Computed values

1. gaseous CH3CF2⁺, singlet, cation of: 1,1-difluoroethyl radical: ωB97X-D3(BJ) Hirshfeld charge on each F atom 0.11 e, Hirshfeld charge on the C atom that bears no H 0.42 e, Hirshfeld charge on the CH3 group 0.36 e